Simulation summary

r2SCAN+rVV10 gives an amorphous solid of 50.0% SiO2, 50.0% Na2O by moles (remark: a learned potential made the glass; the cells have voids) a mean Born charge of Na of 1.00 e, a mean Born charge of O of -1.53 e and a mean Born charge of Si of 2.62 e.
r2SCAN+rVV10 predicts that amorphous Zr-Ti-O (cation ratio Zr:Ti = 53:47) (remark: a learned potential made the glass) has a harmonic specific heat at 500 K of 0.644 J g⁻¹ K⁻¹ and a harmonic specific heat at 600 K of 0.667 J g⁻¹ K⁻¹.
r2SCAN meta-GGA predicts that Zn on Al's site in amorphous Al2SiO5 (mean over sites) (remark: the same calculation in HSE06 failed its lab check; a learned potential made the glass) has an E(0/-) - E_VBM of 0.37 eV.
r2SCAN+rVV10 predicts that amorphous aluminum lead germanium zirconium oxide (Pb/(Al+Pb+Ge+Zr) = 0.23, Ge/(Al+Pb+Ge+Zr) = 0.16, Zr/(Al+Pb+Ge+Zr) = 0.15) (remark: a learned potential made the glass; this method failed its lab check; its conductivities tend to be low) has an Allen–Feldman κ at 600 K of 0.796 W/(m K).
HSE06 hybrid DFT gives Si-site As in amorphous Hf2Si2N2O5 (remark: this method missed its lab check in oxides; a learned potential made the glass; only 3 of 6 sites gave a value) a site-to-site standard deviation of the vertical transition level (-1 → 0) relative to the valence band maximum of 0.22 eV.
r2SCAN+rVV10 predicts that amorphous HfYON (24.1 at.% Hf, 16.1 at.% Y, 34.7 at.% O and 25.1 at.% N) (remark: a learned potential made the glass) has a density of 7.896 g/cm3, a modulus of elasticity in tension of 125.495 GPa, a mean cationic coordination number ⟨CN⟩ of 5.788, a mean bond length ⟨d⟩ of 2.209 Å and an energy of formation from the elements of -2.875 eV atom⁻¹.
r2SCAN+D3 gives amorphous Ge27Se44.5Te28.5 (remark: a learned potential made the glass) a form. energy of -0.087 eV atom⁻¹.
r2SCAN+rVV10 predicts that amorphous SiZrON (38.9 at.% Si, 2.9 at.% Zr, 7.6 at.% O and 50.7 at.% N) (remark: a learned potential made the glass) has a mean Born charge of N of -2.48 e, a mean Born charge of O of -2.13 e, a mean Born charge of Si of 3.31 e and a mean Born charge of Zr of 4.38 e.